First-principles data

YTeH (P6̄m2, no. 187), -3.6% [0001] uniaxial strain / r2SCAN+rVV10 / E(ε) − E(0): 11.42 meV/atom / axial stress under uniaxial loading (tensile positive): -5.187 GPa
CdHfN₂ (R3̄m, no. 166), (0001) plane strained biaxially by +1.6%, remaining dimensions unchanged / DFT (r2SCAN) / E(ε) − E(0): 10.21 meV/atom / direction-averaged in-plane stress σip (positive for tension): 7.789 GPa
Sb₄Se₃ (R3̄m, no. 166), uniaxially strained by +2% along [11̄00], zero transverse strain / r2SCAN+D3(BJ) / E(ε) − E(0): 3.111 meV/atom / axial stress under uniaxial loading (tensile positive): 1.729 GPa
WH (P63/mmc), -4.5% biaxial strain in the (0001) plane / MACE-MPA-0 (machine-learned potential) / E(ε) − E(0): 40.61 meV/atom / direction-averaged in-plane stress σip (positive for tension): -16.04 GPa